## Mg4Se7O in R3
MS2 results
remark: doubtful: it includes the strain energy of another functional's geometry
mixing enthalpy with respect to Pa-3 MgO₂ and Pa-3 MgSe₂: 50.45 meV atom⁻¹